First-principles data

Crystal  Symmetry  Method  Bulk modulus B0 [GPa]
LaLuO3  Pnma  r²SCAN  155
antiperovskite Ba3SnO  Pm-3m  r²SCAN  41
BaHf(PO4)2  C2/m, #12  r²SCAN  63
LaIrSi  P213  r²SCAN  118
magnesium nitride (Mg3N2)  R-3c, #167  r²SCAN  122
Ba6CdSn3Nb2O18  P-3m1, #164  r²SCAN  150
Mo2NiAl2B2  Cmmm, #65  r²SCAN  224
Cu3Au-type PdCu3  -  r²SCAN  169
La2Ti2O7  P21  r²SCAN  145
Rb2NiF5  P4/mmm, #123  r2SCAN+U  28
lithium hexafluorozirconate (Li2ZrF6)  C2/c, #15  r²SCAN  77
Li2MgI4  Pmn2_1, #31  r2SCAN+rVV10  13
KZnPS4  I-4, #82  r2SCAN+rVV10  29
KI5O13  C2, #5  r2SCAN+rVV10  27
Ca2OF2  P-3m1  r²SCAN  94
YZn12  I4/mmm, #139  r²SCAN  95